BaPbAlBiO6 [F-43m]
functional: GGA-PBEsol
enthalpy of formation: -1.9 eV/atom